Ba2ScHO3 in P4/nmm
functional: r2SCAN+rVV10
mass per unit volume: 5.20 g/cm^3
decomposition energy (negative if stable): -19 meV per atom
crystal binding energy relative to isolated atoms: 5.66 eV atom⁻¹

AgZr2(PO4)3 in R-3c
functional: r2SCAN+rVV10
mass per unit volume: 3.71 g/cm^3
decomposition energy (negative if stable): -16 meV per atom
crystal binding energy relative to isolated atoms: 6.10 eV atom⁻¹

CsCuHfS$_{3}$ in Cmcm
functional: r²SCAN
mass per unit volume: 5.48 g/cm^3
decomposition energy (negative if stable): -87 meV per atom
crystal binding energy relative to isolated atoms: 4.79 eV atom⁻¹

PbF$_{4}$ in R$\bar{3}$c
functional: r2SCAN+rVV10
mass per unit volume: 5.91 g/cm^3
crystal binding energy relative to isolated atoms: 3.37 eV atom⁻¹
measured: PbF4 (I4/mmm): density = 6.7 g/cm³, cohesive energy = 3.02 eV per atom (heats of formation)

Re2Al3Ge in Amm2
functional: r²SCAN
mass per unit volume: 10.19 g/cm^3
crystal binding energy relative to isolated atoms: 5.23 eV atom⁻¹
electronic DOS g(E$_{F}$): 0.501 per eV per atom

Li$_{2}$H in R$\bar{3}$m
functional: rev-vdW-DF2
mass per unit volume: 0.71 g/cm^3
decomposition energy (negative if stable): 45 meV per atom
electronic DOS g(E$_{F}$): 0.19 per eV per atom

HfWB2 in Amm2
functional: r²SCAN
mass per unit volume: 14.01 g/cm^3
crystal binding energy relative to isolated atoms: 7.38 eV atom⁻¹
electronic DOS g(E$_{F}$): 0.148 per eV per atom

K$_{4}$LiNb$_{3}$O$_{10}$ in P6$_{3}$mc
functional: r²SCAN
mass per unit volume: 3.45 g/cm^3
decomposition energy (negative if stable): 40 meV per atom
crystal binding energy relative to isolated atoms: 5.53 eV atom⁻¹

Pa$_{2}$O$_{3}$N in P$\bar{4}$m2
functional: r²SCAN
mass per unit volume: 10.89 g/cm^3
decomposition energy (negative if stable): -20 meV per atom
crystal binding energy relative to isolated atoms: 7.79 eV atom⁻¹
electronic DOS g(E$_{F}$): 0.36 per eV per atom

ZrWTc$_{2}$ in Fm$\bar{3}$m
functional: r²SCAN
mass per unit volume: 12.10 g/cm^3
decomposition energy (negative if stable): -39 meV per atom
crystal binding energy relative to isolated atoms: 6.85 eV atom⁻¹
electronic DOS g(E$_{F}$): 0.28 per eV per atom

Na2SnI4 in P-1
functional: r²SCAN
mass per unit volume: 4.09 g/cm^3
decomposition energy (negative if stable): 20 meV per atom
crystal binding energy relative to isolated atoms: 2.55 eV atom⁻¹

Be$_{2}$TaN$_{2}$ in P$\bar{3}$m1
functional: r²SCAN
mass per unit volume: 9.34 g/cm^3
crystal binding energy relative to isolated atoms: 5.93 eV atom⁻¹
electronic DOS g(E$_{F}$): 0.149 per eV per atom

Sr$_{7}$H$_{12}$Br$_{2}$ in P$\bar{6}$
functional: r²SCAN
mass per unit volume: 3.72 g/cm^3
decomposition energy (negative if stable): -7 meV per atom
crystal binding energy relative to isolated atoms: 3.00 eV atom⁻¹

Hg$_{7}$As$_{6}$O$_{18}$ in R32
functional: r²SCAN
mass per unit volume: 7.46 g/cm^3
decomposition energy (negative if stable): 19 meV per atom
crystal binding energy relative to isolated atoms: 3.31 eV atom⁻¹

Cr$_{4}$NbN$_{5}$ in P$\bar{6}$m2
functional: r²SCAN
mass per unit volume: 6.62 g/cm^3
decomposition energy (negative if stable): 44 meV per atom
crystal binding energy relative to isolated atoms: 5.35 eV atom⁻¹

CsBr3F in P4/mmm
functional: optB86b-vdW
mass per unit volume: 3.77 g/cm^3
decomposition energy (negative if stable): 144 meV per atom
electronic DOS g(E$_{F}$): 1.27 per eV per atom

Ni3Cd2S2 in R-3m
functional: r²SCAN
mass per unit volume: 6.85 g/cm^3
crystal binding energy relative to isolated atoms: 3.55 eV atom⁻¹
electronic DOS g(E$_{F}$): 0.384 per eV per atom

Tl$_{2}$Sn$_{2}$Se$_{3}$ in R$\bar{3}$m
functional: PBE
mass per unit volume: 6.83 g/cm^3
decomposition energy (negative if stable): 1 meV per atom
crystal binding energy relative to isolated atoms: 3.01 eV atom⁻¹
electronic DOS g(E$_{F}$): 0.01 per eV per atom

Ca$_{2}$MgCd in Fm$\bar{3}$m
functional: PBE
mass per unit volume: 3.04 g/cm^3
decomposition energy (negative if stable): 14 meV per atom
crystal binding energy relative to isolated atoms: 1.73 eV atom⁻¹
electronic DOS g(E$_{F}$): 0.78 per eV per atom

In$_{3}$Pb in Pm$\bar{3}$m
functional: r²SCAN
mass per unit volume: 8.27 g/cm^3
crystal binding energy relative to isolated atoms: 2.48 eV atom⁻¹
electronic DOS g(E$_{F}$): 0.45 per eV per atom

La$_{5}$As$_{2}$O$_{10}$(N$_{3}$) in C2/m
functional: r2SCAN+rVV10
mass per unit volume: 5.61 g/cm^3
decomposition energy (negative if stable): 15 meV per atom
crystal binding energy relative to isolated atoms: 6.19 eV atom⁻¹

Y$_{4}$N$_{2}$S$_{3}$ in P$\bar{3}$m1
functional: r2SCAN+rVV10
mass per unit volume: 4.45 g/cm^3
decomposition energy (negative if stable): 244 meV per atom
crystal binding energy relative to isolated atoms: 6.05 eV atom⁻¹

Nb$_{2}$Se$_{3}$S$_{3}$ in Pm
functional: rev-vdW-DF2
mass per unit volume: 5.44 g/cm^3
electronic DOS g(E$_{F}$): 0.313 per eV per atom

VGeAs in P4/nmm
functional: r²SCAN
mass per unit volume: 7.23 g/cm^3
decomposition energy (negative if stable): 164 meV per atom
crystal binding energy relative to isolated atoms: 4.08 eV atom⁻¹
electronic DOS g(E$_{F}$): 0.27 per eV per atom

KNaZn$_{2}$P$_{2}$ in Pmma
functional: r2SCAN+rVV10
mass per unit volume: 3.22 g/cm^3
decomposition energy (negative if stable): 22 meV per atom
crystal binding energy relative to isolated atoms: 2.62 eV atom⁻¹

GeP in P4/mmm
functional: r²SCAN
mass per unit volume: 4.80 g/cm^3
crystal binding energy relative to isolated atoms: 3.50 eV atom⁻¹
electronic DOS g(E$_{F}$): 0.366 per eV per atom
measured: GeP (tetragonal high-pressure phase (distorted NaCl), quenched, I4mm): density = 4.9 g/cm³ (X-ray density)

Sr2NbO3N in Imm2
functional: r2SCAN+rVV10
mass per unit volume: 5.29 g/cm^3
crystal binding energy relative to isolated atoms: 6.15 eV atom⁻¹

Rb$_{2}$PtI$_{4}$ in P4/mmm
functional: r2SCAN+rVV10
mass per unit volume: 4.72 g/cm^3
decomposition energy (negative if stable): 46 meV per atom
crystal binding energy relative to isolated atoms: 2.97 eV atom⁻¹

LuBeF5 in Pnma
functional: r²SCAN
mass per unit volume: 5.31 g/cm^3
crystal binding energy relative to isolated atoms: 5.77 eV atom⁻¹

PbZrTe in P4/nmm
functional: r²SCAN
mass per unit volume: 9.11 g/cm^3
decomposition energy (negative if stable): 97 meV per atom
crystal binding energy relative to isolated atoms: 4.19 eV atom⁻¹
electronic DOS g(E$_{F}$): 0.29 per eV per atom

ScZr$_{2}$Te in I$\bar{4}$
functional: r²SCAN
mass per unit volume: 6.41 g/cm^3
decomposition energy (negative if stable): 27 meV per atom
crystal binding energy relative to isolated atoms: 5.06 eV atom⁻¹
electronic DOS g(E$_{F}$): 0.61 per eV per atom

Ni2BeSi2 in P-3m1
functional: r²SCAN
mass per unit volume: 5.41 g/cm^3
crystal binding energy relative to isolated atoms: 4.96 eV atom⁻¹
electronic DOS g(E$_{F}$): 0.21 per eV per atom